[DFT (r2SCAN)] Ni3Co3Mo (#99): atomic volume = 11.2 A^3/atom
[hybrid DFT (HSE06)] AgLi2SiO4 (#15): theoretical minimum direct band gap = 2.14 eV, mass density = 4.00 g cm⁻³, E_compound − E_competing phases = 59 meV/atom
[r²SCAN+U] Ni3CoMnGeO8 (R3m): heat of formation = -1.52 eV/atom
[DFT (r2SCAN)] ZnMn3Nb3Si2 (#174): bulk elastic modulus = 154 GPa
[r²SCAN+U] Fe10O13(OH)4·4H2O (C2): mass density = 4.18 g cm⁻³, E_compound − E_competing phases = 57 meV/atom
[DFT (r2SCAN)] InIr3Y2 (#166): net spin moment = 0.00 μB/atom
[DFT (r2SCAN)] Mg2ZrO3 (P21/m): atomic volume = 10.7 A^3/atom
[r²SCAN+rVV10] Pd5As3 (Pm): atomic volume = 15.8 A^3/atom
[DFT (r2SCAN)] Mn2SiN3 (#36): G = 63 GPa, Young's modulus E = 168 GPa
[DFT (r2SCAN)] (10-10) Pd9Co3Ti4 surface (#164): γ_surf = 1.92 J/m²
[hybrid DFT (HSE06)] MoMn2O6 (#2): atomic volume = 13.8 A^3/atom
[G0W0@r²SCAN] Ba3In2F12 (P4/mbm), start: r²SCAN: G0W0-corrected r2SCAN minimum direct band gap = 8.89 eV, difference between the direct and fundamental band gaps (G0W0 from r2SCAN) = 0.00 eV